{"compound": "CaTiO3 (perovskite, 8 f.u. cell, 1 Y in place of Ti, 1 F in place of O)", "system": "lowest-energy config. found, stress = 0, SG P1, pseudocubic a ≤ b ≤ c", "method": "PBEsol on r²SCAN+rVV10 geometries", "remark": "not checked against measurements", "mean Born effective charge of F along a [e]": -1.41, "mean Born effective charge of F along b [e]": -1.26, "mean Born effective charge of F along c [e]": -2.15}
{"compound": "perovskite SrHfO3 with 1 Y for Hf and 1 F for O in 8 formula units", "system": "lowest arrangement found, stress-free, space group P1, pseudocubic axes a ≤ b ≤ c", "method": "PBEsol on r²SCAN+rVV10 geometries", "remark": "not checked against measurements", "mean Born effective charge of F along a [e]": -2.30, "mean Born effective charge of F along b [e]": -1.30, "mean Born effective charge of F along c [e]": -1.21}